Calculated properties

N$_{3}$H$_{12}$Ga$_{2}$P$_{3}$O$_{12}$ (C2/c); r²SCAN; average QTAIM atomic volume of N: 15.9 Å^3; average QTAIM atomic volume of H: 2.6 Å^3; average QTAIM atomic volume of Ga: 7.7 Å^3; average QTAIM atomic volume of P: 2.8 Å^3; average QTAIM atomic volume of O: 15.6 Å^3
Pd$_{5}$TaAs (P4/mmm); r²SCAN; average QTAIM atomic volume of Ta: 13.2 Å^3; average QTAIM atomic volume of Pd: 16.6 Å^3; average QTAIM atomic volume of As: 15.8 Å^3
CdAg$_{2}$SiSe$_{4}$ (I-42m); r2SCAN+rVV10; average QTAIM atomic volume of Ag: 23.3 Å^3; average QTAIM atomic volume of Cd: 22.1 Å^3; average QTAIM atomic volume of Si: 8.9 Å^3; average QTAIM atomic volume of Se: 31.2 Å^3
Ca6Ag16P (Im-3m); r²SCAN; average QTAIM atomic volume of Ca: 14.7 Å^3; average QTAIM atomic volume of Ag: 22.9 Å^3; average QTAIM atomic volume of P: 38.9 Å^3